DFT results

crystal  space group  system  theory  remark  result
AuSn4Sb3  Pmn21, No. 31  Li_Sn (site 1 of 3), sublattice concentration 1/16  DFT-PBEsol  -  electronic density of states near the Fermi level (within about 0.4 eV) 0.229 states/eV per atom
La2Rh3GaSi4  P-4m2  neutral Rh vacancy (5-fold site), 30-atom cell  r²SCAN+SOC  -  electronic density of states near the Fermi level (within about 0.4 eV) 0.463 states/eV per atom
Hf6In5Sb  Cmmm, No. 65  Cd_In (site 2 of 3), sublattice concentration 1/15  DFT-r2SCAN  -  electronic density of states near the Fermi level (within about 0.4 eV) 0.564 states/eV per atom
Mg3In  P63/mmc  neutral In-on-Mg antisite, 24-atom cell  HISS  -  electronic density of states near the Fermi level (within about 0.4 eV) 0.362 states/eV per atom
Pt7Cu5  P4mm, No. 99  Ag_Cu (site 3 of 5), doped with 5% silver  OFR2  doubtful  electronic density of states near the Fermi level (within about 0.4 eV) 1.046 states/eV per atom
Hf6RuIn2  P-62m, No. 189  -  DFT-r2SCAN  -  electronic density of states near the Fermi level (within about 0.4 eV) 0.941 states/eV per atom
TiMo7  P4/mmm, No. 123  neutral Ti_Mo (site 4 of 4), 32-atom simulation cell  DFT-r2SCAN  -  electronic density of states near the Fermi level (within about 0.4 eV) 0.560 states/eV per atom
AuIn2  I4/mcm, No. 140  -  DFT (LDA)  doubtful  electronic density of states near the Fermi level (within about 0.4 eV) 0.321 states/eV per atom
HoPtSi  Pnma  -  DFT-HSE06  -  electronic density of states near the Fermi level (within about 0.4 eV) 0.328 states/eV per atom; DOS spin polarization near E_F -5.54 %; largest local magnetic moment (spin contribution) 4.042 Bohr magnetons
Ta5Ti3C8  R3m, No. 160  Si_C (site 8 of 8), doped with 12.5% silicon  DFT (LDA)  -  electronic density of states near the Fermi level (within about 0.4 eV) 0.372 states/eV per atom
Pd5ZnP  P4/mmm, No. 123  neutral P_Zn, 28-atom simulation cell  DFT-r2SCAN  -  electronic density of states near the Fermi level (within about 0.4 eV) 0.316 states/eV per atom
La6AuGa  C2/m  Zn substituting for Ga, 1 in 4  DFT-PBEsol  -  electronic density of states near the Fermi level (within about 0.4 eV) 1.225 states/eV per atom
Rh6CrReAs8  Cm, No. 8  -  DFT-HSE06  -  electronic density of states near the Fermi level (within about 0.4 eV) 0.272 states/eV per atom; DOS spin polarization near E_F -20.22 %; largest local magnetic moment (spin contribution) 2.809 Bohr magnetons
Ta2Rh5Ni  Pbam, No. 55  -  optB86b-vdW  -  electronic density of states near the Fermi level (within about 0.4 eV) 0.655 states/eV per atom
MgTi2Rh3  P4/mmm, No. 123  neutral V_Rh (next to 4 Mg, 6 Rh and 4 Ti), 24-atom simulation cell  DFT-r2SCAN  -  electronic density of states near the Fermi level (within about 0.4 eV) 0.721 states/eV per atom
Ni2ZrGe2  P4/nmm, No. 129  Ga_Ge (5-fold site), sublattice concentration 1/16  rev-vdW-DF2  -  electronic density of states near the Fermi level (within about 0.4 eV) 0.546 states/eV per atom